{"compound": "rhombohedral TaNb₅C₃ (tantalum niobium carbide)", "space_group": "R3", "system": "neutral vacancy on the Nb sublattice (site 2 of 3), 36-atom supercell, referenced to the pure elements", "method": "r²SCAN+SOC", "remark": "doubtful: it includes the strain energy of another functional's geometry", "E_f [eV]": 5.20}
{"compound": "triclinic ordered ReS₀.₅Te₁.₅", "space_group": "P-1", "method": "HSE06+D3", "conduction-band effective mass [m0]": 1.05}